Calculated properties

Ti2AgZn in P4/mmm by DFT (r2SCAN) => field gradient Vzz (Ti) 2.04 ×10²¹ V/m², field gradient's asymmetry (Ti) 0.00, quadrupole coupling size (Ti) 12.2 MHz, highest NQR line (Ti) 2.61 MHz, field gradient Vzz (Ag) -6.31 ×10²¹ V/m², field gradient's asymmetry (Ag) 0.00